Computed values

We ran r2SCAN with a full core hole on a hydroxyl's O at interstitial H (charge +1) in amorphous In-Ga-Zn-O (In:Ga:Zn = 1:3:6) (remark: such values missed their lab check; a learned potential made the glass; some sites aren't minima in HSE06; some sites include a lasting rearrangement of the glass) and found that its spread (1 s.d.) of the shift in the centre of gravity of the O K-edge absorption among 15 sites is 0.18 eV, its O K-edge absorption centroid shift relative to the same atom without the defect, averaged over the 3 sites coordinated by 1 Ga and 1 Zn is 0.89 eV, its O K-edge absorption centroid shift relative to the same atom without the defect, averaged over the 3 sites coordinated by 1 In and 2 Zn is 0.95 eV and its shift of the centroid of the O K-edge absorption (relative to the same atom without the defect, mean over the 3 sites where it's bonded to 3 Zn) is 0.87 eV.

When a hydroxyl's O at interstitial H (charge +1) in a-InGaZnO4 (cooling rate 270 K/ps) is calculated with LAK with a full core hole on r2SCAN geometries (remark: such values missed their lab check; a learned potential made the glass; some sites include a lasting rearrangement of the glass), the spread (1 s.d.) of the shift in the centre of gravity of the O K-edge absorption among 16 sites is 0.31 eV, the O K-edge absorption centroid shift relative to the same atom without the defect, averaged over the 3 sites coordinated by 2 In and 1 Zn is 0.99 eV, the O K-edge absorption centroid shift relative to the same atom without the defect, averaged over the 3 sites coordinated by 1 In and 1 Ga is 1.09 eV and the shift of the centroid of the O K-edge absorption (relative to the same atom without the defect, mean over the 3 sites where it's bonded to 1 In, 1 Ga and 1 Zn) is 1.26 eV.